{"compound": "c-Si", "system": "Crᵢ-Au(Si) complex, charge 0, spin 3/2, about C3v symmetry, nucleus: Si with 4 Si at 2.32 to 2.36 Å, 6.0 Å from the atom with the most spin, mean of 3 alike", "method": "DD-PBE0 on HSE06 geometries", "remark": "may be spin-contaminated; sensitive to the k-mesh; the isotropic part lacks core polarization", "isotropic ²⁹Si hyperfine parameter A_iso [MHz]": 2.65, "anisotropic ²⁹Si hyperfine constant b (A∥ = a + 2b) [MHz]": 0.64}
{"compound": "3C-SiC", "system": "V(Si)-P(Si) complex, 3C polytype, charge -1, spin 1, about Cs symmetry, nucleus: Si with 4 C at 1.83 to 1.91 Å, 3.66 Å from the atom with the most spin, mean of 2 alike", "method": "DD-PBE0 on HSE06 geometries", "remark": "the isotropic part lacks core polarization", "isotropic ²⁹Si hyperfine parameter A_iso [MHz]": 9.86, "anisotropic ²⁹Si hyperfine constant b (A∥ = a + 2b) [MHz]": -0.44}